With HSE06 hybrid DFT, we obtain for Na6OTe2 [Fm-3m, no. 225] a computed E_g^dir of 1.651 eV and an orientationally averaged effective hole mass (harmonic average) of 0.826 m_e.